Simulation summary

amorphous In-Ga-Zn-O (In:Ga:Zn = 1:1:4), defect-free by LAK ΔSCF on r2SCAN geometries (remark: such values missed their lab check; a learned potential made the glass) -> change in the mean binding-energy difference O 1s less Ga 2p (relative to crystalline β-Ga2O3, mean over 4 quenched samples) -0.26 eV, change in the mean binding-energy difference O 1s less Ga 2p (relative to crystalline β-Ga2O3, lowest of 4 quenched samples) -0.44 eV, change in the mean binding-energy difference O 1s less Ga 2p (relative to crystalline β-Ga2O3, highest of 4 quenched samples) -0.16 eV, scatter (1σ) of the change in the mean binding-energy difference O 1s less Ga 2p (over 4 quenched samples) 0.13 eV, change in the mean binding-energy difference O 1s less In 3d (relative to crystalline In2O3, mean over 4 quenched samples) 0.13 eV, change in the mean binding-energy difference O 1s less In 3d (relative to crystalline In2O3, lowest of 4 quenched samples) 0.03 eV
amorphous In-Ga-Zn-O (In:Ga:Zn = 3:1:2), defect-free by HSE06 ΔSCF on r2SCAN geometries (remark: such values missed their lab check; a learned potential made the glass) -> change in the mean binding-energy difference O 1s less Ga 2p (relative to crystalline β-Ga2O3, mean over 7 quenched samples) -0.39 eV, change in the mean binding-energy difference O 1s less Ga 2p (relative to crystalline β-Ga2O3, lowest of 7 quenched samples) -0.48 eV, change in the mean binding-energy difference O 1s less Ga 2p (relative to crystalline β-Ga2O3, highest of 7 quenched samples) -0.30 eV, scatter (1σ) of the change in the mean binding-energy difference O 1s less Ga 2p (over 7 quenched samples) 0.07 eV, change in the mean binding-energy difference O 1s less In 3d (relative to crystalline In2O3, mean over 7 quenched samples) -0.01 eV, change in the mean binding-energy difference O 1s less In 3d (relative to crystalline In2O3, lowest of 7 quenched samples) -0.08 eV
amorphous In-Ga-Zn-O (In:Ga:Zn = 1:2:1), defect-free by r2SCAN ΔSCF (remark: such values missed their lab check; a learned potential made the glass) -> change in the mean binding-energy difference O 1s less Ga 2p (relative to crystalline β-Ga2O3, mean over 4 quenched samples) -0.24 eV, change in the mean binding-energy difference O 1s less Ga 2p (relative to crystalline β-Ga2O3, lowest of 4 quenched samples) -0.27 eV, change in the mean binding-energy difference O 1s less Ga 2p (relative to crystalline β-Ga2O3, highest of 4 quenched samples) -0.20 eV, scatter (1σ) of the change in the mean binding-energy difference O 1s less Ga 2p (over 4 quenched samples) 0.03 eV, change in the mean binding-energy difference O 1s less In 3d (relative to crystalline In2O3, mean over 4 quenched samples) 0.15 eV, change in the mean binding-energy difference O 1s less In 3d (relative to crystalline In2O3, lowest of 4 quenched samples) 0.08 eV
a-GaZnO (Ga:Zn = 1:1), pristine structure from quench run 1 by HSE06 ΔSCF on r2SCAN geometries (remark: such values missed their lab check; a learned potential made the glass) -> change in the mean binding-energy difference O 1s less Ga 2p (relative to crystalline β-Ga2O3) -0.13 eV, change in the mean binding-energy difference O 1s less Zn 2p (relative to crystalline ZnO) -0.19 eV